First-principles data

| Formula | Symmetry | Functional | Result |
|---|---|---|---|
| orthorhombic Ca3Cu9Ga2 | Immm | DFT-r2SCAN | resistivity times mean free path along worst axis 34.4 ×10⁻¹⁶ Ω m² |
| orthorhombic RbGdZnS3 | Cmcm | r2SCAN+rVV10 | volume 25.6 Å³ per atom |
| Hg3HfTe2F6 | P-3m1 | r2SCAN+SOC | valence spin splitting 0.00 meV; valence spin splitting coefficient α 0.00 eV Å; conduction spin splitting 0.00 meV; conduction spin splitting coefficient α 0.00 eV Å |
| orthorhombic Ag2GaCrF8 | Cmmm | r2SCAN+U | density 4.80 g/cm³ |
| tetragonal Sc5Si2Sb | I4/mcm | DFT-r2SCAN | log moment slope with log volume 0.10; hydrostatic bulk modulus 85.0 GPa |
| C20H28Cu3N4O16 | P-1 | r2SCAN+rVV10 | volume 9.3 Å³ per atom |
| monoclinic ScGa2Al6 | C2/m | DFT-r2SCAN | unscreened plasma energy of free electrons 6.66 eV; least unscreened plasma energy over polarisations 5.92 eV; lowest plasmon 15.11 eV; plasmonic quality −ε1/ε2 at 633 nm 0.65; sunlight absorbed by an opaque piece 21 %; daylight through a 10 nm film 9 % |
| Rh2InSn | I4/mmm | DFT-r2SCAN | colour CIELAB (L*) 76; colour CIELAB (a*) -2; colour CIELAB (b*) -1; colour CIELAB (C*) 2 |
| orthorhombic Mg(NO3)2 (magnesium nitrate) | Pca21 | DFT-r2SCAN | mean electron mass 13.00 electron masses |
| NbO(AsO4) | P4/n | DFT-r2SCAN | calculated least direct gap slope with log volume 2.95 eV; hydrostatic bulk modulus 58.5 GPa |
| tetragonal Ti2Ni | I4/mcm | DFT-r2SCAN | mean Bader charge (Ti) 0.84 e; mean Bader charge (Ni) -1.67 e |
| Lu5Si3C | P63/mcm | DFT-r2SCAN | band centre from the Fermi level (filled shells, C 2p) -2.02 eV |
| orthorhombic Cu2AsSe2S | Cmc21 | DFT-r2SCAN | electrons per atom (filled shells, Cu 3d) 9.7; band centre from the Fermi level (filled shells, Cu 3d) -2.31 eV; electrons per atom (filled shells, As 4s) 1.8; band centre from the Fermi level (filled shells, As 4s) -10.82 eV; electrons per atom (filled shells, As 4p) 2.8; electrons per atom (filled shells, Se 4p) 4.6 |
| Hf4VIn3 | P4/mmm | DFT-r2SCAN | states at the Fermi level per eV per atom of its element (Hf 5d) 0.95; states at the Fermi level per eV per atom of its element (V 3d) 1.20; states at the Fermi level per eV per atom of its element (In 5s) 0.031; states at the Fermi level per eV per atom of its element (In 5p) 0.20 |
| monoclinic Na2AgCrCl6 | P21/c | r2SCAN+U | other spins edge below the valence band top 0.02 eV; other spins edge above the conduction band bottom 1.21 eV |
| hexagonal CuAl | P-6m2 | DFT-r2SCAN | reflectance (450 nm) 71 %; reflectance (550 nm) 68 %; reflectance (633 nm) 68 %; reflectance (650 nm) 68 % |